Simulation summary

* orthorhombic Bi2TiO5 (space group No. 36), O-site P (1-fold site), 1/20 substitution: r2SCAN+D3(BJ) total spin magnetic moment of the cell 1 Bohr magnetons, maximum local spin moment 0.472 Bohr magnetons
* tetragonal ordered InP0.25As0.25Sb0.5 (space group No. 121), neutral vacancy on the Sb sublattice, periodic cell with 32 atoms: BEEF-vdW (remark: doubtful) total spin magnetic moment of the cell 0.207 Bohr magnetons, maximum local spin moment 0.011 Bohr magnetons
* ferroelectric rubidium dihydrogen phosphate (space group No. 43), O-site N (next to 1 H and 1 P), 1/16 substitution: WC total spin magnetic moment of the cell 1 Bohr magnetons, maximum local spin moment 0.289 Bohr magnetons
* rhombohedral RaSrS2 (space group No. 166), S-site P, 1/14 substitution: PBEsol+SOC total spin magnetic moment of the cell 0.988 Bohr magnetons, maximum local spin moment 0.292 Bohr magnetons, maximum absolute m_orb over all atomic sites 0.003 Bohr magnetons
* stannite copper cadmium tin selenide, Cu-site Ni, 1/8 substitution: r2SCAN+rVV10 total spin magnetic moment of the cell 1.074 Bohr magnetons, maximum local spin moment 0.889 Bohr magnetons
* monoclinic Na2AcBiSe4 (space group No. 10), neutral Na antisite on the Bi site, periodic cell with 32 atoms: r²SCAN (remark: doubtful) total spin magnetic moment of the cell 0.000 Bohr magnetons
* monoclinic Ba2CuTeO6 (space group No. 12), neutral vacancy on the Ba sublattice (12-fold site), periodic cell with 40 atoms: PBEsol (remark: doubtful: the moment doesn't fit the electron count, so bands are partly filled on this k-mesh) total spin magnetic moment of the cell 3.76 Bohr magnetons, maximum local spin moment 0.763 Bohr magnetons
* ZnTa2O6 (space group P42/mnm), Cd substituting for Ta, 1 in 8: PBEsol (remark: doubtful: the moment doesn't fit the electron count, so bands are partly filled on this k-mesh) total spin magnetic moment of the cell 1.362 Bohr magnetons, maximum local spin moment 0.191 Bohr magnetons
* Zn2InPN4 (space group Pmn21), Hg substituting for In, 1 in 4: LDA (remark: doubtful: the moment doesn't fit the electron count, so bands are partly filled on this k-mesh) total spin magnetic moment of the cell 0.714 Bohr magnetons, maximum local spin moment 0.139 Bohr magnetons
* ScCo (space group Pm-3m), W substituting for Sc, 1 in 16: PBEsol (remark: doubtful: the moment doesn't fit the electron count, so bands are partly filled on this k-mesh) total spin magnetic moment of the cell 3.559 Bohr magnetons, maximum local spin moment 0.371 Bohr magnetons
* tetragonal K2NiBr5 (space group No. 107), neutral H in an interstitial position, periodic cell with 32 atoms: vdW-DF2 total spin magnetic moment of the cell 3 Bohr magnetons, maximum local spin moment 0.574 Bohr magnetons
* stannite Cu2CdSiTe4, Cd-site Bi, 1/4 substitution: TM (remark: doubtful) total spin magnetic moment of the cell 0.251 Bohr magnetons, maximum local spin moment 0.058 Bohr magnetons
* rhombohedral ordered CdSn0.5Si0.5O3 (space group No. 146), Sn-site Al, 1/4 substitution: AM05 total spin magnetic moment of the cell 0.999 Bohr magnetons, maximum local spin moment 0.078 Bohr magnetons
* tetragonal LiCd2InTe4 (space group No. 121), In-site Sn, 1/4 substitution: r²SCAN (remark: doubtful: the moment doesn't fit the electron count, so bands are partly filled on this k-mesh) total spin magnetic moment of the cell 0.502 Bohr magnetons, maximum local spin moment 0.075 Bohr magnetons
* trigonal InAl5AsSb5 (space group No. 156), Al-site Pb (site 1 of 5), 1/20 substitution: LDA (remark: doubtful) total spin magnetic moment of the cell 0.270 Bohr magnetons, maximum local spin moment 0.031 Bohr magnetons
* hexagonal BeLa3AlS7 (space group No. 173), S-site P (site 1 of 3), 1/28 substitution: r²SCAN total spin magnetic moment of the cell 1 Bohr magnetons, maximum local spin moment 0.314 Bohr magnetons
* monoclinic ordered HfSnS2.5Se1.5 (space group No. 6), S-site Sb (site 2 of 5), 1/10 substitution: LDA (remark: doubtful) total spin magnetic moment of the cell 0.004 Bohr magnetons, maximum local spin moment 0.001 Bohr magnetons
* rhombohedral ordered In0.125Ga0.625Al0.25As (space group No. 160), Al-site Pb (site 1 of 2), 1/6 substitution: r2SCAN+rVV10 (remark: doubtful) total spin magnetic moment of the cell 0.375 Bohr magnetons, maximum local spin moment 0.043 Bohr magnetons
* ilmenite NiTiO3 (space group R-3), Te substituting for Ti, 1 in 8: PBEsol (remark: not the ground state) total spin magnetic moment of the cell 16 Bohr magnetons, maximum local spin moment 1.506 Bohr magnetons
* CaPb2O2Cl2, neutral vacancy on the Cl sublattice in a sheet, periodic cell with 35 atoms: TASK total spin magnetic moment of the cell 1 Bohr magnetons, maximum local spin moment 0.221 Bohr magnetons
* tetragonal molybdenum oxytetrachloride (space group No. 79), Mo-site Nb, 1/4 substitution: rVV10 total spin magnetic moment of the cell 0.995 Bohr magnetons, maximum local spin moment 0.140 Bohr magnetons
* ZrGeO4 (space group I41/a), Li substituting for Zr, 1 in 8: PBEsol total spin magnetic moment of the cell 3 Bohr magnetons, maximum local spin moment 0.252 Bohr magnetons
* Mn7Co (space group Fm-3m), Ni substituting for Co, 1 in 4: PBEsol (remark: doubtful) total spin magnetic moment of the cell 1.578 Bohr magnetons, maximum local spin moment 0.719 Bohr magnetons
* stannite Cu2HgGeS4, Cu-site Re, 1/8 substitution: r²SCAN (remark: doubtful: the moment doesn't fit the electron count, so bands are partly filled on this k-mesh) total spin magnetic moment of the cell 1.186 Bohr magnetons, maximum local spin moment 0.476 Bohr magnetons
* orthorhombic MgV4O10 (space group No. 38), vanadium-site W (9-fold site), 1/12 substitution: r²SCAN total spin magnetic moment of the cell 7 Bohr magnetons, maximum local spin moment 0.785 Bohr magnetons
* trigonal ordered Mg0.5Cd0.5S0.75Se0.25 (space group No. 156), Cd-site In (next to 1 S and 3 Se), 1/8 substitution: HSE06 (remark: doubtful) total spin magnetic moment of the cell 0.500 Bohr magnetons, maximum local spin moment 0.162 Bohr magnetons
* tetragonal Cs2AgAuCl2Br4 (space group No. 139), Cl-site S, 1/8 substitution: AM05 total spin magnetic moment of the cell 1 Bohr magnetons, maximum local spin moment 0.848 Bohr magnetons
* rhombohedral Ni3ZnO7 (space group No. 148), O-site N (next to 3 Ni), 1/28 substitution: LDA total spin magnetic moment of the cell 1 Bohr magnetons, maximum local spin moment 0.357 Bohr magnetons
* orthorhombic B3Si (space group No. 74), Si-site Rh (site 1 of 2), 1/8 substitution: AM05 (remark: doubtful: the moment doesn't fit the electron count, so bands are partly filled on this k-mesh) total spin magnetic moment of the cell 0.542 Bohr magnetons, maximum local spin moment 0.204 Bohr magnetons
* orthorhombic ordered Ba0.5Sr0.5Ga2O4 (space group No. 44), Ga-site Pb, 1/8 substitution: MS1 total spin magnetic moment of the cell 1 Bohr magnetons, maximum local spin moment 0.215 Bohr magnetons
* orthorhombic Cs2Mn3Se4 (space group No. 72), neutral Mn interstitial, periodic cell with 36 atoms: LDA (remark: not the ground state) total spin magnetic moment of the cell 63 Bohr magnetons, maximum local spin moment 4.716 Bohr magnetons
* monoclinic Li8TeSe3O16 (space group No. 3), neutral vacancy on the Li sublattice (site 5 of 5), periodic cell with 28 atoms: PBEsol total spin magnetic moment of the cell 1.001 Bohr magnetons